r²SCAN+U gives CeP2O7 (Pa-3) a density of 3.01 g/cm³ and a decomposition energy ΔE_d (compound minus competing phases) of 8 meV per atom.
HSE06 hybrid DFT gives YCuS2 (Pnma) a calculated smallest direct band-gap energy E_g,dir of 2.74 eV and a bandgap calculated with spin–orbit coupling (SOC) of 2.66 eV.